Calculated properties

| formula | space group | theory | refractive index at long wavelengths | electronic permittivity | refractive index at 589 nm | birefringence at long wavelengths | birefringence at 589 nm | Abbe number |
|---|---|---|---|---|---|---|---|---|
| Nd(HF)(BF4)2F | P21/m, monoclinic | r²SCAN shifted to the HSE06 gap | 1.40 | 1.95 | 1.40 | 0.008 | 0.009 | 120 |
| Cs3TlMn2Cl8 | P-3m1 | r²SCAN+U+rVV10 shifted to the HSE06 gap | 1.70 | 2.90 | 1.73 | 0.051 | 0.055 | 31 |